DFT results

Calculations on La$_{2}$NiCdO$_{6}$ (R$\bar{3}$, No. 148) (R-3 order with 50% unlike pairs) with PET-MAD-S 1.6+D3(BJ) (machine-learned potential) yield an energy relative to the R-3 order with 57% unlike pairs of 79.69 meV/atom. Calculations on CaRuPb$_{2}$O$_{6}$ (R$\bar{3}$, No. 148) (R-3 order with 50% unlike pairs) with HSE06 (remark: doubtful: it includes the strain energy of another functional's geometry) yield an energy relative to the R-3 order with 57% unlike pairs of 37.52 meV/atom.